Simulation summary

Within optPBE-vdW, tetragonal HoRu2Si2 in I4/mmm is found to have a net magnetic moment μ of 0.75 μ_B/atom.